Computed values

[LAK] stishovite (SiO2) [P42/mnm], (100) surface, 18.9 Å film (remark: doubtful: it includes the strain energy of another functional's geometry): surface energy = 1.28 J/m² [measured: SiO2 (phase not stated): mean surface energy 0.287 J/m² (surface free energy in vacuo)]
[MACE-MPA-0 (machine-learned potential)] chalcopyrite-type ZnSnSb₂, (110) face, film 4.4 angstroms in thickness: surface energy = 0.36 J/m²
[PW91] orthorhombic Al₃P₂As [Imm2], (010) face, film 5.9 angstroms in thickness (remark: doubtful: it includes the strain energy of another functional's geometry): surface energy = 0.98 J/m²
[PET-MAD-S 1.6 (machine-learned potential)] Cd2ZnS2Se [Cm], (010) surface, 4.0 Å film: surface energy = 0.35 J/m²
[SevenNet-l3i5 (machine-learned potential)] tetragonal ordered In₀.₅Ga₀.₅Bi [P4₂/nmc], (001) face, film 4.9 angstroms in thickness: surface energy = 0.10 J/m²
[LDA] beta-TaNO [P21/c], (001) surface, 7.6 Å film: surface energy = 2.13 J/m²
[CHGNet 0.3.0 (machine-learned potential)] tetragonal BaFe₂As₂, (101) face, film 3.8 angstroms in thickness: surface energy = 0.61 J/m²
[PBEsol] trigonal ordered Ga₀.₅Al₀.₅N [P3m1], (112̄0) face, film 7.9 angstroms in thickness: surface energy = 2.14 J/m²
[TPSS] zinc-blende HgSe, (110) face, film 4.4 angstroms in thickness (remark: doubtful: it includes the strain energy of another functional's geometry): surface energy = 0.08 J/m²
[SevenNet-0 (machine-learned potential)] trigonal MgGeN₂ [P3m1], (112̄0) face, film 9.6 angstroms in thickness: surface energy = 1.02 J/m²
[PBE] trigonal HfMoCN [P3m1], (112̄0) face, film 7.5 angstroms in thickness: surface energy = 2.53 J/m²
[optB88-vdW] orthorhombic ordered W₀.₈Mo₀.₂ [Fmmm], (010) face, film 8.9 angstroms in thickness (remark: doubtful: it includes the strain energy of another functional's geometry): surface energy = 3.40 J/m²
[rev-vdW-DF2] tetragonal PtPd [I4₁/amd], (110) face, film 8.4 angstroms in thickness (remark: doubtful: it includes the strain energy of another functional's geometry): surface energy = 2.21 J/m²
[MACE-MPA-0 (machine-learned potential)] wolframite-type MnMoO₄ [P2/c], (001) face, film 9.9 angstroms in thickness (remark: not the ground state): surface energy = 0.71 J/m²
[PBE] rhombohedral TiSiC₂ [R3m], (112̄0) face, film 4.8 angstroms in thickness (remark: doubtful: it includes the strain energy of another functional's geometry): surface energy = 2.18 J/m²
[PET-OMAD-S (machine-learned potential)] monoclinic NbW₂Si₆ [C2/m], (001) face, film 4.5 angstroms in thickness: surface energy = 2.42 J/m²
[BLYP] beta-Si3N4 [P63/m], (0001) surface, 7.3 Å film (remark: doubtful: it includes the strain energy of another functional's geometry): surface energy = 2.60 J/m² [measured: Si3N4 (phase not stated): mean surface energy 1.8 J/m² (powder, clean, not oxidised)]
[TPSS] monoclinic InGaO3 [C2/m], (100) surface, 12.7 Å film (remark: doubtful: it includes the strain energy of another functional's geometry): surface energy = 0.41 J/m²
[PBEsol] trigonal TiMoN₂ [P3̄m1], (101̄0) face, film 9.9 angstroms in thickness (remark: doubtful: it includes the strain energy of another functional's geometry): surface energy = 2.24 J/m²
[PET-OMat-S (machine-learned potential)] zinc-blende ZnS [F-43m], (110) surface, 5.7 Å film: surface energy = 0.45 J/m²
[LDA] gray antimony (Sb), (0001) face, film 11.0 angstroms in thickness: surface energy = 0.33 J/m²
[r2SCAN] wurtzite CdTe, (101̄0) face, film 16.2 angstroms in thickness: surface energy = 0.24 J/m²
[SevenNet-l3i5 (machine-learned potential)] coloradoite (HgTe), (110) face, film 7.0 angstroms in thickness: surface energy = 0.10 J/m²
[LDA] beta1-NiZn [P4/mmm], (110) surface, 5.7 Å film (remark: doubtful: it includes the strain energy of another functional's geometry): surface energy = 2.62 J/m²